DFT results

GeSi2N4 (space group Fd-3m), at 5 GPa by r²SCAN => a 7.844 angstrom, density 5.087 g/cm³, mean nearest-neighbor separation 1.860 angstrom, smallest first-neighbour distance of silicon 1.876 angstrom, maximum first-shell bond length around silicon 1.876 angstrom, volume change -1.645 %
Ga₂InAl₂As₅ (space group Cm), under biaxial strain of +1.2% in the (010) plane by HSE06 => a 21.45 angstrom, b 4.047 angstrom, c 5.835 angstrom, density 4.653 g/cm³, mean nearest-neighbor separation 2.492 angstrom, smallest first-neighbour distance of indium 2.610 angstrom
NbTa₃C₂N₂ (space group Pmm2) by r²SCAN => a 2.872 angstrom, b 2.996 angstrom, c 10.35 angstrom, density 12.82 g/cm³, mean nearest-neighbor separation 2.231 angstrom
Ba2TlSbO6 (space group I4/m), at 12 GPa by HSE06 => a 5.755 angstrom, c 8.286 angstrom, density 8.432 g/cm³, mean nearest-neighbor separation 2.123 angstrom, smallest first-neighbour distance of oxygen 1.950 angstrom, maximum first-shell bond length around oxygen 2.162 angstrom
ZrS₂ (zirconium(IV) sulfide) (space group R3̄m), at p = 1.5 GPa by r²SCAN+D3(BJ) => a 3.652 angstrom, c 17.36 angstrom, density 3.858 g/cm³, mean nearest-neighbor separation 2.554 angstrom, smallest first-neighbour distance of sulfur 2.554 angstrom, maximum first-shell bond length around sulfur 2.554 angstrom; vs experiment: ZrS2 (hexagonal, P-3m1) at ambient pressure: density 3.87 g/cm³
Zn₃Mg₂S₃Te₂ (space group R3m), uniaxial strain ε = +2% along [11̄00] by HSE06 => a 4.181 angstrom, c 49.91 angstrom, density 3.985 g/cm³, mean nearest-neighbor separation 2.448 angstrom, smallest first-neighbour distance of magnesium 2.470 angstrom, maximum first-shell bond length around magnesium 2.495 angstrom
Gd₃MgO (space group R3̄m) by PBEsol => a 6.801 angstrom, c 8.366 angstrom, density 7.612 g/cm³, mean nearest-neighbor separation 2.606 angstrom
PtSn₃S₆Se₂ (space group P3m1) by r²SCAN+D3(BJ) => a 3.669 angstrom, c 23.51 angstrom, density 5.461 g/cm³, mean nearest-neighbor separation 2.549 angstrom, smallest first-neighbour distance of tin 2.568 angstrom, maximum first-shell bond length around tin 2.663 angstrom